Task: estimate the r²SCAN result for an In atom (bonded to 4 O; 3.34 Å from the defect) at an O vacancy holding one H (charge +1; as H on metal; the missing O was bonded to 1 In, 1 Ga and 2 Zn; nearest metals Zn at 1.7 Å, Zn at 1.9 Å, Ga at 2.2 Å, In at 2.5 Å and Zn at 3.1 Å) in amorphous InGaZnO₄ with a low mass density of 4.75 g cm⁻³ (remark: such values missed their lab check, which had only other elements; a learned potential made the glass).
Answer: C_Q(¹¹⁵In) -399 MHz and electric field gradient asymmetry parameter 0.52

Task: estimate the HSE06 on r²SCAN geometries result for an In atom (bonded to 6 O at 2.09 to 2.34 Å) in In-Ga-Zn oxide (amorphous, 1:1:2 metal atomic ratio) (defect-free, quenched sample 1) (remark: such values missed their lab check, which had only other elements; a learned potential made the glass).
Answer: C_Q(¹¹⁵In) -154 MHz

Task: estimate the LAK on r²SCAN geometries result for an In atom (neighbours O at 2.12, 2.22, 2.23, 2.24 and 2.60 Å; H at 1.87 Å; nearest metal Zn at 3.36 Å; 1.87 Å from the defect) at interstitial H (charge -1; as H on metal; nearest metals In at 1.9 Å, In at 1.9 Å, Zn at 3.5 Å, Zn at 3.5 Å and In at 3.6 Å) in In-Ga-Zn oxide (amorphous, 4:2:3 metal atomic ratio) (remark: such values missed their lab check, which had only other elements; a learned potential made the glass; usually not the lowest form at this charge; includes a lasting rearrangement of the glass).
Answer: C_Q(¹¹⁵In) -172 MHz and electric field gradient asymmetry parameter 0.56

Q: What does r²SCAN with semicore states give for an In atom (bonded to 5 O at 2.02 to 2.24 Å) in In-Ga-Zn oxide (amorphous, 3:1:1 metal atomic ratio) (defect-free, quenched sample 1) (remark: such values missed their lab check, which had only other elements; a learned potential made the glass)?
A: The C_Q(¹¹⁵In) is -281 MHz.